Computed values

| Compound | Symmetry | Functional | Volume [Å³ per atom] |
|---|---|---|---|
| YRh2Al10 | Cmcm | DFT (r2SCAN) | 16.0 |